Relaxed structures from a DFT study of the reaction Si(SiH3)4(g) + H* → Si(SiH3)3* + SiH4(g) (exchange with a surface group; the two bonds swap partners) at a surface Ge atom on H-covered Ge(111)

They can include metastable forms and reference structures, such as a clean host or a free molecule. Learned potentials proposed many of the starting structures, and made any amorphous part.

A slab (Ge72H30Si5), relaxed in r2SCAN+rVV10 with the first 27 atoms held:
107
Lattice="12.0007 0 0 -6.0004 10.3929 0 0 0 32.5" pbc="T T F"
H 0 0 6
H 4 0 6
H 8.001 0 6
H -2 3.464 6
H 2 3.464 6
H 6 3.464 6
H -4 6.929 6
H 0 6.929 6
H 4 6.929 6
Ge 0 0 7.54
Ge 4 0 7.54
Ge 8.001 0 7.54
Ge -2 3.464 7.54
Ge 2 3.464 7.54
Ge 6 3.464 7.54
Ge -4 6.929 7.54
Ge 0 6.929 7.54
Ge 4 6.929 7.54
Ge 0 2.309 8.357
Ge 4 2.309 8.357
Ge 8.001 2.309 8.357
Ge -2 5.774 8.357
Ge 2 5.774 8.357
Ge 6 5.774 8.357
Ge -4 9.238 8.357
Ge 0 9.238 8.357
Ge 4 9.238 8.357
Ge 0.002 2.309 10.795
Ge 4.005 2.311 10.794
Ge 8.002 2.308 10.792
Ge -1.997 5.77 10.794
Ge 2.002 5.773 10.796
Ge 6.002 5.771 10.794
Ge -3.997 9.236 10.796
Ge 0.003 9.236 10.795
Ge 3.998 9.237 10.795
Ge 2.007 1.156 11.606
Ge 6.005 1.152 11.609
Ge 10.002 1.153 11.609
Ge 0.005 4.618 11.618
Ge 4.003 4.619 11.617
Ge 8.005 4.615 11.609
Ge -1.993 8.078 11.61
Ge 2.002 8.079 11.62
Ge 5.999 8.08 11.604
Ge 2.012 1.156 14.049
Ge 5.998 8.08 14.047
Ge 6.007 1.151 14.054
Ge 10.004 1.152 14.054
Ge 0.007 4.616 14.068
Ge 4.006 4.62 14.067
Ge 8.007 4.613 14.054
Ge -1.99 8.074 14.056
Ge 2.002 8.077 14.072
Ge -5.988 10.391 14.85
Ge -1.993 3.458 14.877
Ge 2.009 3.46 14.885
Ge 6.009 3.459 14.874
Ge 0.005 6.921 14.903
Ge 4.007 6.928 14.895
Ge 8 6.926 14.852
Ge -1.992 10.384 14.862
Ge 2.006 10.389 14.877
Ge 0.019 0.001 17.281
Ge -1.992 3.455 17.319
Ge 2.014 3.453 17.331
Ge 6.011 3.458 17.314
Ge 4.013 6.933 17.345
Ge 7.995 6.927 17.284
Ge -1.989 10.379 17.298
Ge 2.007 10.39 17.318
Ge -0.001 6.919 17.357
Ge 0.011 2.294 18.096
Ge 4.02 2.288 18.089
Ge 8.01 2.304 18.105
Ge -2.025 5.767 18.089
Ge 2.016 5.764 18.114
Ge 6.016 5.765 18.101
Ge -3.992 9.231 18.079
Ge 0.008 9.238 18.11
Ge 4.026 9.258 18.087
H 0.008 2.242 19.636
H 4.04 2.253 19.627
H 8.015 2.31 19.648
H -2.121 5.769 19.625
H 6.058 5.756 19.641
H -3.997 9.227 19.621
H 4.071 9.325 19.624
H 2.043 5.741 19.661
H -0.005 9.271 19.651
H -0.099 4.518 20.745
H 4.176 7.016 20.905
H -0.411 6.872 21.19
H 2.196 8.374 21.178
H 4.404 3.994 21.545
H 2.348 2.734 21.627
Si -0.091 5.557 21.806
Si 3.161 7.489 21.882
Si 3.206 3.693 22.371
H -1.158 5.222 22.786
Si 2.021 5.666 22.812
H 3.858 8.289 22.924
H 3.655 3.041 23.629
Si 1.785 5.952 25.116
H 1.016 7.188 25.414
H 1.064 4.793 25.701
H 3.12 6.058 25.758

A slab (Ge72H30Si5), relaxed in r2SCAN+rVV10 with the first 27 atoms held:
107
Lattice="12.0007 0 0 -6.0004 10.3929 0 0 0 32.5" pbc="T T F"
H 0 0 6
H 4 0 6
H 8.001 0 6
H -2 3.464 6
H 2 3.464 6
H 6 3.464 6
H -4 6.929 6
H 0 6.929 6
H 4 6.929 6
Ge 0 0 7.54
Ge 4 0 7.54
Ge 8.001 0 7.54
Ge -2 3.464 7.54
Ge 2 3.464 7.54
Ge 6 3.464 7.54
Ge -4 6.929 7.54
Ge 0 6.929 7.54
Ge 4 6.929 7.54
Ge 0 2.309 8.357
Ge 4 2.309 8.357
Ge 8.001 2.309 8.357
Ge -2 5.774 8.357
Ge 2 5.774 8.357
Ge 6 5.774 8.357
Ge -4 9.238 8.357
Ge 0 9.238 8.357
Ge 4 9.238 8.357
Ge 0.003 2.309 10.795
Ge 4.005 2.31 10.794
Ge 8.003 2.308 10.793
Ge -1.996 5.771 10.794
Ge 2.003 5.772 10.796
Ge 6.003 5.771 10.794
Ge -3.996 9.236 10.795
Ge 0.004 9.236 10.795
Ge 4.001 9.236 10.794
Ge 2.007 1.154 11.605
Ge 6.006 1.152 11.61
Ge 10.004 1.153 11.61
Ge 0.005 4.617 11.614
Ge 4.005 4.619 11.615
Ge 8.005 4.615 11.61
Ge -1.993 8.079 11.61
Ge 2.004 8.08 11.618
Ge 6.002 8.08 11.606
Ge 2.012 1.154 14.047
Ge 6.003 8.079 14.05
Ge 6.01 1.15 14.056
Ge 10.006 1.15 14.055
Ge 0.008 4.616 14.062
Ge 4.009 4.619 14.064
Ge 8.009 4.613 14.055
Ge -1.99 8.076 14.055
Ge 2.006 8.078 14.067
Ge -1.991 3.457 14.876
Ge 2.011 3.459 14.877
Ge 6.011 3.458 14.874
Ge -3.995 6.925 14.859
Ge 0.008 6.922 14.891
Ge 4.01 6.927 14.891
Ge -5.986 10.39 14.852
Ge -1.991 10.386 14.864
Ge 2.008 10.388 14.881
Ge -1.989 3.455 17.318
Ge 2.015 3.455 17.32
Ge 6.013 3.456 17.315
Ge -3.997 6.924 17.295
Ge 0.005 6.92 17.339
Ge 4.015 6.929 17.341
Ge -5.98 10.391 17.284
Ge -1.988 10.383 17.302
Ge 2.01 10.388 17.324
Ge 0.015 2.295 18.092
Ge 4.017 2.294 18.092
Ge 8.014 2.303 18.106
Ge -2.009 5.766 18.09
Ge 2.015 5.763 18.105
Ge 6.02 5.763 18.101
Ge -3.989 9.231 18.082
Ge 0.007 9.234 18.106
Ge 4.029 9.252 18.09
H 0.018 2.253 19.632
H 4.026 2.274 19.632
H 8.02 2.31 19.649
H 2.026 5.735 19.648
H -2.066 5.769 19.628
H 6.054 5.752 19.642
H -3.992 9.232 19.624
H -0.014 9.253 19.647
H 4.077 9.314 19.629
H 0.054 4.499 20.834
H 4.07 6.958 20.907
H 2.038 8.262 20.97
H 3.634 3.568 21.587
H -0.738 6.636 21.627
Si 3.031 7.531 21.8
Si -0.098 5.358 22.036
H 3.686 8.505 22.714
Si 3.363 3.959 22.996
H -0.998 4.661 22.994
Si 1.971 5.83 23.016
H 2.741 2.809 23.701
H 4.658 4.277 23.653
Si 1.615 6.57 25.202
H 0.745 7.774 25.199
H 2.909 6.924 25.839
H 0.956 5.513 26.012

A slab (Ge72H26Si4), relaxed in r2SCAN+rVV10 with the first 27 atoms held:
102
Lattice="12.0007 0 0 -6.0004 10.3929 0 0 0 32.5" pbc="T T F"
H 0 0 6
H 4 0 6
H 8.001 0 6
H -2 3.464 6
H 2 3.464 6
H 6 3.464 6
H -4 6.929 6
H 0 6.929 6
H 4 6.929 6
Ge 0 0 7.54
Ge 4 0 7.54
Ge 8.001 0 7.54
Ge -2 3.464 7.54
Ge 2 3.464 7.54
Ge 6 3.464 7.54
Ge -4 6.929 7.54
Ge 0 6.929 7.54
Ge 4 6.929 7.54
Ge 0 2.309 8.357
Ge 4 2.309 8.357
Ge 8.001 2.309 8.357
Ge -2 5.774 8.357
Ge 2 5.774 8.357
Ge 6 5.774 8.357
Ge -4 9.238 8.357
Ge 0 9.238 8.357
Ge 4 9.238 8.357
Ge 0.001 2.309 10.794
Ge 4.005 2.31 10.794
Ge 8.003 2.308 10.791
Ge -1.997 5.769 10.794
Ge 2.003 5.772 10.796
Ge 6.002 5.771 10.794
Ge -3.998 9.237 10.798
Ge 0.004 9.237 10.794
Ge 3.999 9.237 10.794
Ge 2.006 1.158 11.608
Ge 6.006 1.154 11.611
Ge 10.002 1.153 11.611
Ge 0.005 4.616 11.617
Ge 4.004 4.618 11.617
Ge 8.005 4.614 11.611
Ge -1.992 8.077 11.607
Ge 2.004 8.08 11.617
Ge 5.999 8.08 11.607
Ge 2.01 1.16 14.052
Ge 6.009 1.154 14.056
Ge 10.003 1.152 14.056
Ge 0.007 4.614 14.066
Ge 4.007 4.617 14.066
Ge 8.007 4.611 14.056
Ge -1.988 8.071 14.051
Ge 2.005 8.079 14.066
Ge 5.997 8.078 14.051
Ge -3.998 6.926 14.85
Ge -5.988 10.392 14.849
Ge -1.992 10.382 14.849
Ge -1.992 3.457 14.882
Ge 2.009 3.467 14.894
Ge 6.009 3.461 14.883
Ge 0.013 6.92 14.893
Ge 4.002 6.922 14.894
Ge 2.005 10.389 14.882
Ge 0.019 0 17.279
Ge -1.99 3.455 17.326
Ge 2.012 3.469 17.345
Ge 6.012 3.461 17.328
Ge -4.001 6.929 17.28
Ge 0.017 6.916 17.344
Ge 4 6.92 17.345
Ge -1.992 10.376 17.279
Ge 2.006 10.388 17.326
Ge 0.014 2.293 18.1
Ge 4.016 2.28 18.078
Ge 8.012 2.303 18.111
Ge -2.012 5.774 18.076
Ge 6.018 5.775 18.101
Ge -3.99 9.232 18.074
Ge 0 9.234 18.1
Ge 4.028 9.247 18.076
Ge 2.011 5.768 18.206
H 0.016 2.244 19.641
H 4.033 2.202 19.613
H -2.082 5.797 19.612
H 6.063 5.8 19.641
H -3.988 9.231 19.616
H -0.04 9.256 19.641
H 4.088 9.297 19.611
H 8.014 2.301 19.654
Si 2.016 5.769 20.613
H 4.761 4.131 21.106
H -0.771 4.207 21.121
H 2.058 8.964 21.118
H -0.912 6.567 21.648
H 4.172 7.906 21.647
H 2.789 2.836 21.655
Si 3.391 4.193 21.674
Si -0.034 5.369 21.678
Si 2.695 7.745 21.676
H 3.49 4.639 23.09
H 0.303 5.075 23.098
H 2.271 7.6 23.095

A slab (Ge72H26Si4), relaxed in r2SCAN+rVV10 with the first 27 atoms held:
102
Lattice="12.0007 0 0 -6.0004 10.3929 0 0 0 30" pbc="T T F"
H 0 0 6
H 4 0 6
H 8.001 0 6
H -2 3.464 6
H 2 3.464 6
H 6 3.464 6
H -4 6.929 6
H 0 6.929 6
H 4 6.929 6
Ge 0 0 7.54
Ge 4 0 7.54
Ge 8.001 0 7.54
Ge -2 3.464 7.54
Ge 2 3.464 7.54
Ge 6 3.464 7.54
Ge -4 6.929 7.54
Ge 0 6.929 7.54
Ge 4 6.929 7.54
Ge 0 2.309 8.357
Ge 4 2.309 8.357
Ge 8.001 2.309 8.357
Ge -2 5.774 8.357
Ge 2 5.774 8.357
Ge 6 5.774 8.357
Ge -4 9.238 8.357
Ge 0 9.238 8.357
Ge 4 9.238 8.357
Ge 0.001 2.309 10.794
Ge 4.005 2.31 10.794
Ge 8.003 2.308 10.791
Ge -1.997 5.769 10.794
Ge 2.003 5.772 10.796
Ge 6.003 5.771 10.794
Ge -3.998 9.237 10.798
Ge 0.004 9.237 10.794
Ge 3.999 9.237 10.794
Ge 2.006 1.158 11.608
Ge 6.006 1.154 11.611
Ge 10.002 1.153 11.611
Ge 0.005 4.616 11.617
Ge 4.004 4.618 11.617
Ge 8.005 4.614 11.611
Ge -1.992 8.077 11.607
Ge 2.004 8.08 11.617
Ge 5.999 8.08 11.607
Ge 2.01 1.16 14.052
Ge 6.009 1.154 14.056
Ge 10.003 1.152 14.056
Ge 0.007 4.614 14.066
Ge 4.007 4.617 14.066
Ge 8.007 4.611 14.056
Ge -1.988 8.071 14.051
Ge 2.005 8.079 14.066
Ge 5.997 8.078 14.051
Ge -3.998 6.926 14.85
Ge -5.988 10.392 14.849
Ge -1.992 10.382 14.849
Ge -1.992 3.457 14.882
Ge 2.009 3.467 14.894
Ge 6.009 3.461 14.883
Ge 0.013 6.92 14.893
Ge 4.002 6.922 14.894
Ge 2.005 10.389 14.882
Ge 0.019 0 17.279
Ge -1.99 3.455 17.326
Ge 2.012 3.469 17.345
Ge 6.012 3.461 17.328
Ge -4.001 6.929 17.28
Ge 0.017 6.916 17.344
Ge 4 6.92 17.345
Ge -1.992 10.376 17.279
Ge 2.006 10.388 17.326
Ge 0.014 2.293 18.1
Ge 4.016 2.28 18.078
Ge 8.012 2.303 18.111
Ge -2.012 5.774 18.076
Ge 6.018 5.775 18.101
Ge -3.99 9.232 18.074
Ge 0 9.234 18.1
Ge 4.028 9.247 18.076
Ge 2.011 5.768 18.206
H 0.016 2.244 19.641
H 4.032 2.202 19.613
H -2.082 5.797 19.612
H 6.063 5.8 19.641
H -3.988 9.231 19.616
H -0.04 9.256 19.641
H 4.088 9.297 19.611
H 8.014 2.301 19.654
Si 2.016 5.769 20.613
H 4.761 4.131 21.106
H -0.771 4.207 21.121
H 2.058 8.964 21.118
H -0.912 6.567 21.648
H 4.172 7.905 21.647
H 2.789 2.836 21.655
Si 3.391 4.194 21.674
Si -0.034 5.369 21.678
Si 2.695 7.745 21.675
H 3.49 4.64 23.09
H 0.303 5.074 23.098
H 2.271 7.6 23.095
